Calculated properties

formula  symmetry  case  functional  remark  result
amorphous mixed oxide of indium, gallium and zinc in the atomic proportions 2:1:2  -  O atom (bonded to 3 In and 1 Zn; 3.10 Å from the defect) at an O vacancy (charge 0; the missing O was bonded to 2 In, 1 Ga and 1 Zn; nearest metals Zn at 1.5 Å, In at 1.9 Å, Ga at 2.5 Å, In at 2.6 Å and Zn at 3.1 Å)  HSE06 on r²SCAN geometries  such values missed their lab check; a learned potential made the glass  quadrupole coupling C_Q of ¹⁷O 2.47 MHz
the reaction CCCCC* → CCCC* + C* on Al-terminated Al3Ti(110)  -  -  harmonic transition-state theory on rev-vdW-DF2  this method missed its lab check on barriers  log10 of the forward rate constant in s⁻¹ (200 °C) 2.0; log10 of the forward rate constant in s⁻¹ (300 °C) 3.9; log10 of the forward rate constant in s⁻¹ (400 °C) 5.3; log10 of the backward rate constant in s⁻¹ (300 °C, per site at unit coverages) 9.9
a Si dangling bond (backed by three O) near the interface of nitrided SiO2 on Si(001)  -  5.8 Å into the amorphous SiO2 from interface 1, total charge 0, reaction: Si-H → bare Si + H on a nearby anion  RPBE  one path at one site in one model; the same calculation in HSE06 missed its lab check  forward barrier 3.41 eV; reverse barrier 1.05 eV; reaction energy (final less initial state) 2.35 eV
wurtzite ZnO  P63mc  Cu on Zn's site next to interstitial H, in its lowest form at each charge  HSE06  not checked against measurements  lowest principal value of the elastic dipole (positive if it expands the crystal) (charge 0) 4.1 eV; middle principal value of the elastic dipole (positive if it expands the crystal) (charge 0) 6.7 eV; highest principal value of the elastic dipole (positive if it expands the crystal) (charge 0) 7.9 eV
a Si dangling bond (backed by three C) near the interface of SiO2 on the polar faces of 4H-SiC  -  0.8 Å into the 4H-SiC from interface 1, the Si face, (0001), of 4H-SiC against SiO2, total charge 0, reaction: Si-Cl + H2O → Si-OH + HCl  RPBE + transition-state theory with a kT/h prefactor  one path at one site in one model; an end point may not be fully relaxed; not checked against measurements  log10 of the zero-point-corrected forward rate per second (at 125 °C) -6.9; log10 of the zero-point-corrected forward rate per second (at 400 °C) 1.4
aqueous cleavage of the Ge-Ge bond of GeH3-GeH3 (a cluster model of germanium) by HF2⁻  -  3 further explicit waters, etchant at 1 mol/L, direct path with no adduct  ωB97M-V/C-PCM//B3LYP-D4  this method missed its lab check; in ωB97M-V/SMD it lies below a neighboring minimum, so is no barrier from that side  Gibbs energy of the second transition state relative to the separated reactants (H transfer, 25 °C) 142.0 kJ/mol
TiBr$_{4}$/C54-TiSi$_{2}$(111) (Si termination, Ti precoverage 17.6 nm⁻²)  -  1.36 nm² cell  optB88-vdW//rev-vdW-DF2  the same calculation in rev-vdW-DF2 missed its lab check on clean surfaces; the program warned about an electronic state; it may split as it lands  adsorption energy (negative if bound) -6.00 eV
monoclinic HfO2  P21/c  F on O's site next to interstitial F, charge -1, spin 1/2, on the O site with 3 Hf at a mean 2.08 Å, about C1 symmetry, nucleus: F with 3 Hf at 2.18 to 2.30 Å, 1 F at 2.23 Å and 1 O at 2.39 Å, part of the defect, 2.3 Å from the atom with the most spin  r²SCAN on HSE06 geometries  -  net spin on the atom (in its Voronoi cell) 0.007 electrons
[Al(C$_{6}$H$_{4}$O$_{2}$)(H$_{2}$O)$_{4}$]⁺(aq)  -  octahedral, singlet, ligand bound by 2 phenolic O; ligand, in any protonation state: catecholate  ωB97M-V/SMD//B3LYP-D4 with no outer waters  -  lowest Wiberg bond order from Al to the ligand's phenolic O 0.48; highest Wiberg bond order from Al to the ligand's phenolic O 0.49; lowest Wiberg bond order from Al to water 0.33; highest Wiberg bond order from Al to water 0.35
TiO$_{2}$ (rutile phase, 8-f.u. supercell, 1 Ti replaced with Hf)  -  (110) film at -2% biaxial strain, space group C2/m  DD-PBE0 on r²SCAN+rVV10 geometries  not checked against measurements; for one orientation of the dopants  calculated band gap 3.24 eV
HF$_{2}$⁻-mediated Ge–Si bond scission in the SiGe model cluster Ge(OH)$_{2}$F-SiH$_{3}$ in water  -  3 further explicit waters, etchant at 1 mol/L, associative path  ωB97M-V/C-PCM//B3LYP-D4  this method missed its lab check; the change with temperature is unreliable; B3LYP-D4 and ωB97M-V disagree, so the saddle may be misplaced; ωB97M-V's barriers for Ge and SiGe are far above those from measured etch rates  log10 of the Eyring rate per bond in s⁻¹ (80 °C, 1 mol/L of etchant) -10.1
gas-phase reaction Si(CF3)Cl3 → Si(CF3)Cl2 + Cl  -  -  PBE0-D3(BJ)  -  bond dissociation enthalpy at 298 K 449.7 kJ/mol; reaction entropy at 298 K and 1 bar 151 J/(mol K)
polar orthorhombic (Pca21) Hf0.5Zr0.5O2 with Mg on 3.12% of the cation sites and compensating vacancies on 1.56% of the O sites  -  (111) film at +1% biaxial strain, one quasi-random Zr16Hf15MgO63 cell, uniform polarization reversal with the polar and spacer layers swapping roles  HSE06 on r²SCAN+rVV10 geometries  the band's highest image may be no saddle; another path to the same state is lower  calculated band gap (at the transition state) 5.53 eV
wurtzite GaN alloyed with Ca and Ta at 33.3% and 16.7% of the cation sites, respectively  -  stress-free, one quasi-random Ga24Ca16Ta8N48 cell  PBEsol  the same calculation in HSE06 missed its lab check  calculated band gap (counting any defect levels) 0.98 eV
clean RuAl(110)  -  F atom (bonded to Al and Ru of the surface) of reacted ClF3 (split into Cl (on Al and Ru), F (on Al and Ru) and 2 × F (on Al)), coverage 1.00 per nm²  r²SCAN+rVV10  other products may be lower  bond length F-Al (to the surface) 1.76 Å; bond length F-Ru (to the surface) 2.43 Å; height above the adsorbate-free surface's top heavy atom 1.5 Å
(101)-oriented α-cristobalite SiO$_{2}$ with 4.9 single surface silanol groups per square nanometer  -  etch step (*O)3Zr(OH) + HF(g) → (*O)3ZrF + H2O(g) (HF replacing OH; Zr in place of the reacting Si atom), 1.63 nm² cell  HSE06-D3(BJ)//r²SCAN+rVV10 with a ωB97M-V cluster correction  not checked against measurements  reaction energy (from the separated reactants to the separated products) -0.53 eV; reaction energy (from the separated reactants to the adsorbed products, before desorption) -1.21 eV; desorption energy of the gaseous product 0.68 eV
PtCl2(CO)2 + SiCl3 → PtCl(CO)2 + SiCl4 (abstraction, gas phase)  -  -  transition-state theory with Eckart tunneling on r²SCAN-D4//ωB97X-D3(BJ)  not checked against measurements; overstated, as the saddle lies below the reactants; strong spin-orbit coupling is left out  log10 of the rate constant in cm³ molecule⁻¹ s⁻¹ (100 °C, high-pressure limit) -11.4; log10 of the rate constant in cm³ molecule⁻¹ s⁻¹ (200 °C, high-pressure limit) -12.2; log10 of the rate constant in cm³ molecule⁻¹ s⁻¹ (300 °C, high-pressure limit) -12.7; log10 of the rate constant in cm³ molecule⁻¹ s⁻¹ (400 °C, high-pressure limit) -13.0
the reaction CHC* → C2* + H* on Si-terminated NiSi2(111)  -  -  rev-vdW-DF2  not checked against measurements  reaction energy (each species adsorbed separately) 0.51 eV
wurtzite AlN alloyed with Ca and Hf at 16.7% and 16.7% of the cation sites, respectively  -  (0001) film at +1% biaxial strain, one quasi-random Al32Ca8Hf8N48 cell, single domain  r2SCAN  the same calculation in r2SCAN+rVV10 missed its lab check  piezoelectric constant d33,f of a clamped film (along its normal) 8.91 pm/V
H-transfer step from adsorbed CH$_{3}$NHCH$_{2}$ to the Rh(111) surface, CH$_{3}$NHCH$_{2}$* → CH$_{3}$NHCH* + H*  -  -  r²SCAN+rVV10//rev-vdW-DF2  the same calculation in rev-vdW-DF2 missed its lab check; the slab's lower magnetic state isn't used  activation barrier from the adsorbed reactant 0.40 eV
an antiparallel bilayer of HfS2 on H-MoTe2 in AbA BaC stacking  -  sites lettered from the bottom, anions in capitals, strained to a common lattice  LDA  not checked against measurements; rough, as the gap is nearly or fully closed  calculated band gap 0.01 eV
clean Cu$_{2}$O(111) surface  -  ordered monolayer of the alcohol C18H38O (R-OH → RO* + H*, R = octadecyl, H* on a surface anion), 4.84 molecules per nm², 3 per cell  r²SCAN+rVV10 on rev-vdW-DF2 geometries  not checked against measurements; a non-stoichiometric surface may be more stable; not every molecule is bonded to the surface; protons moved, so the layer isn't quite the equation's product; includes a rearrangement of the surface  reaction energy per molecule (from the uncoated surface and the gas, negative if favourable) -2.56 eV
gas-phase reaction Ru(dmae)2 → Ru(dmae) + dmae  -  dmae: 2-dimethylaminoethoxo  a collision-limit estimate on ωB97M(2)//PBE0-D3(BJ)  not checked against measurements; a ground state's spin is unsure  log10 of an upper bound on the high-pressure rate constant in s⁻¹ (200 °C) -35.8; log10 of an upper bound on the high-pressure rate constant in s⁻¹ (300 °C) -25.8; log10 of an upper bound on the high-pressure rate constant in s⁻¹ (400 °C) -18.8
Ca-doped polar orthorhombic (Pca2_1) ZrO$_{2}$ with Ca on 3.12% of cation sites, compensating vacancies on 1.56% and uncompensated vacancies on 1.56% of the O sites  -  stress-free, one quasi-random Zr31CaO62 cell, single domain, axis 1 the long one and 3 along the polarization as counted from fluorite  r²SCAN+rVV10  not checked against measurements  piezoelectric constant d33 -3.1 pm/V; piezoelectric constant d31 -0.7 pm/V; piezoelectric constant d32 -3.4 pm/V; piezoelectric constant d15 -1.8 pm/V; piezoelectric constant d24 9.0 pm/V; piezoelectric constant d33,f of a clamped film (along c) -4.51 pm/V